Within rev-vdW-DF2, VNbTaN3 (P3m1) is found to have a density of states within about 0.2 eV of the Fermi level of 0.134 states/eV per atom.

Within DFT (r2SCAN), Ca3Au2AgIn3 (P-62m) (remark: doubtful) is found to have a density of states within about 0.2 eV of the Fermi level of 0.493 states/eV per atom.

Ga4Pt5Mn (P4/mmm) was studied in HSEsol, where its density of states within about 0.2 eV of the Fermi level equals 0.239 states/eV per atom, its spin polarisation near the Fermi level equals 5.73 % and its largest spin moment on one atom equals 4.321 μB.

Hf4ScGaN2 (P-6m2) (+2% uniaxial strain along [1-100], other dimensions held) was studied in DFT-PBEsol, where its density of states within about 0.2 eV of the Fermi level equals 0.560 states/eV per atom, its energy relative to the unstrained cell equals 5.313 meV/atom and its uniaxial stress, positive in tension equals 5.296 GPa.

NbTiSr2O6 (C2/m) was studied in DFT (LDA), where its density of states within about 0.2 eV of the Fermi level equals 0.207 states/eV per atom.

Within DFT (LDA), MnNi3La2Si4 (P-4m2) is found to have a density of states within about 0.2 eV of the Fermi level of 0.651 states/eV per atom, a spin polarisation near the Fermi level of 7.87 % and a largest spin moment on one atom of 2.254 μB.

Al3NiPd2Zr3 (P-62m) was studied in DFT-PBEsol, where its density of states within about 0.2 eV of the Fermi level equals 0.471 states/eV per atom.

Pb5Au2 (R-3m) was studied in DFT (LDA), where its density of states within about 0.2 eV of the Fermi level equals 0.538 states/eV per atom.

Within DFT-PBEsol, ZrAlNi6 (P4/mmm) is found to have a density of states within about 0.2 eV of the Fermi level of 0.806 states/eV per atom, a shear modulus (Hill average) of 85.33 GPa, a Young's modulus (Hill average) of 223.7 GPa, an elastic constant C11 of 334.8 GPa, an elastic constant C12 of 94.58 GPa and an elastic constant C13 of 160.0 GPa.

AuPrO3 (R-3c) was studied in DFT-PBEsol, where its density of states within about 0.2 eV of the Fermi level equals 1.476 states/eV per atom, its spin polarisation near the Fermi level equals 80.01 % and its largest spin moment on one atom equals 1.705 μB.

AlHg4Hf5 (P4/mmm) (constrained to the Hf5Zn4Al lattice) was studied in r2SCAN+SOC, where its density of states within about 0.2 eV of the Fermi level equals 0.469 states/eV per atom.

VS2 (P63mc) was studied in r2SCAN+D3(BJ), where its density of states within about 0.2 eV of the Fermi level equals 0.731 states/eV per atom.